Simulation summary

Crystal; System; Functional; Remark; Result
gas-phase insertion TiCpCl3 + SiCl2 → Ti(SiCl3)CpCl2; -; ωB97M-V//ωB97X-D3(BJ); this method missed its lab check on activation energies; enthalpy barrier at 298 K with respect to the free reactants on the singlet potential energy surface -12.7 kJ/mol
gas-phase reaction Rh(thd)3 + H2 → RhH(thd)2 + Hthd; thd: 2,2,6,6-tetramethyl-3,5-heptanedionato; r2SCAN-D4//PBE0-D3(BJ); "not checked against measurements; oxidative addition wasn't searched"; one-step activation enthalpy at 298 K relative to the separated reactants 159.4 kJ/mol
vapor-phase conversion of WOCl₄ and CO to WCl₄ and CO₂ via oxygen transfer; -; CCSD(T)//ωB97X-D3(BJ); "the same calculation in ωB97M-V missed its lab check on activation energies; a far lower saddle may exist; strong spin-orbit coupling is left out; its basis overbinds saddles with such heavy atoms, so the barrier is probably too low"; activation enthalpy at 298 K relative to the separated reactants on the triplet surface 352.0 kJ/mol
gas-phase reaction ZnMe2 + H2O → ZnMe(OH) + CH4; -; CCSD(T)//PBE0-D3(BJ); "not checked against measurements; the barrier from the reactants' complex may be much higher"; one-step activation enthalpy at 298 K relative to the separated reactants 78.1 kJ/mol
the gas-phase reaction Si(iPr)(OMe)3 → SiH(OMe)3 + propene; -; ωB97M(2)//PBE0-D3(BJ); not checked against measurements; enthalpy of activation at 298 K (one step) 349.8 kJ/mol
gas-phase reaction Mo(NMe2)4 + NH3 → Mo(NH2)(NMe2)3 + HNMe2; -; PBE0-D3(BJ); "not checked against measurements; the barrier from the reactants' complex may be much higher"; "one-step activation enthalpy at 298 K relative to the separated reactants 50.5 kJ/mol; activation entropy ΔS‡ at 298 K and 1 bar, elementary step, referenced to the isolated reactants -162 J/(mol K)"
the gas-phase reaction GaH2(NHMe) → GaH3 + HN=CH2; -; ωB97M-V//PBE0-D3(BJ); not checked against measurements; "enthalpy of activation at 298 K (one step) 160.7 kJ/mol; Gibbs free energy of activation at 298 K and 1 bar (one step) 163 kJ/mol; Gibbs free energy of activation at 500 K and 1 bar (one step) 165 kJ/mol; Gibbs free energy of activation at 700 K and 1 bar (one step) 167 kJ/mol"
gas-phase reaction Ge(NHtBu)4 → Ge(NH2)(NHtBu)3 + Me2C=CH2; -; ωB97M-V//PBE0-D3(BJ); not checked against measurements; "enthalpy of activation at 298 K (one step) 265.9 kJ/mol; Gibbs free energy of activation at 298 K and 1 bar (one step) 268 kJ/mol; Gibbs free energy of activation at 500 K and 1 bar (one step) 270 kJ/mol; Gibbs free energy of activation at 700 K and 1 bar (one step) 272 kJ/mol"